| crystal | theory | remark | result |
|---|---|---|---|
| Al(CH3)ClI/D0_23-ZrAl3(110) (Al-terminated) | rev-vdW-DF2 | some starts fell apart, so it may be short-lived | change in zero-point vibrational energy (ZPVE) upon adsorption 0 eV; q_ads (Bader) -1.04 e; work function change upon adsorption at one adsorbate per 1.47 nm² 0.32 eV; wavenumber of the stiffest harmonic adsorbate mode 3008 cm⁻¹ |
| Al(N(CH3)2)2Cp adsorbed on Al/Cu-terminated η2-CuAl(001) (axes b < c < a) | rev-vdW-DF2 | an adsorbate's ring lies on the surface, and has nearly left its metal | change in zero-point vibrational energy (ZPVE) upon adsorption 0.03 eV; q_ads (Bader) -1.66 e; work function change upon adsorption at one adsorbate per 1.48 nm² -0.76 eV; wavenumber of the stiffest harmonic adsorbate mode 3076 cm⁻¹ |
| CH3N(CH3)CHCH2 on Al-terminated Ni2Al3(10-11) | rev-vdW-DF2 | - | change in zero-point vibrational energy (ZPVE) upon adsorption 0.03 eV; q_ads (Bader) -1.50 e; work function change upon adsorption at one adsorbate per 1.21 nm² -0.49 eV; wavenumber of the stiffest harmonic adsorbate mode 3018 cm⁻¹ |
| AlH2(EtCp) adsorbed on Al/Ru-terminated RuAl(110) | rev-vdW-DF2 | an adsorbate's ring lies on the surface, and has nearly left its metal | change in zero-point vibrational energy (ZPVE) upon adsorption -0.07 eV; q_ads (Bader) -0.08 e; work function change upon adsorption at one adsorbate per 1.01 nm² -0.99 eV; wavenumber of the stiffest harmonic adsorbate mode 3072 cm⁻¹ |